DFT results

TiNbRu2(110) surface (P4/mmm), 8.6 Å thick layer; r²SCAN (remark: doubtful: it includes the strain energy of another functional's geometry); surface energy σ: 2.35 J m⁻²
hexagonal WSi2(0001) surface (P6222), 6.6 Å thick layer; MS2; vacuum work function: 4.35 eV; vs measured: WSi2 (I4/mmm): work function = 4.7 eV (300 K)
Sn4As3 (R-3m); LAK; density of states within about 0.4 eV of the Fermi energy: 0.258 states/eV per atom
Co2ZrSi2(100) surface (I4/mmm), 5.6 Å thick layer; PBEsol; density of states within about 0.2 eV of the Fermi energy: 1.015 states/eV per atom